DFT results

crystal	symmetry	method	remark	result
CaNiAl4	Cmcm	r²SCAN, from the Fermi surface	-	direction-averaged plasma frequency 5.23 eV
ThOs2SiC	Cmcm	r2SCAN meta-GGA	-	shear modulus of elasticity 93 GPa; E 245 GPa
Ni9O10Zn	P-1, no. 2	HSE06 (on a learned potential's structures, which DFT didn't relax again where its forces were small, with any size correction from that potential's own relaxations, and in HSE06's lattice)	here with no correction for the supercell's size	O vacancy migration barrier along the lowest-energy path (HSE06) 2.30 eV
Ga2SiTe	I-42d, no. 122	r²SCAN's harmonic phonons	-	zero-point correction to E_g from r2SCAN phonons, excluding lattice expansion -46 meV; phonon-induced bandgap shift ΔE_g at T = 300 K (r2SCAN phonons, no thermal expansion) -113 meV
MoO4Sn	Cmmm, no. 65	r2SCAN meta-GGA	the magnetic order is undecided	magnetic moment 0.33 μB/atom
LiCd2InS4	Cm	r²SCAN+rVV10	-	ΔE for the lowest-energy site swap of two unlike atoms 0.00 eV
GaO4V2	I4_1/amd, no. 141	r²SCAN+U	-	E_f -2.37 eV atom⁻¹
V12MnGe3	Pmmm	r2SCAN meta-GGA	-	average volume per atom 13.2 Å³ per atom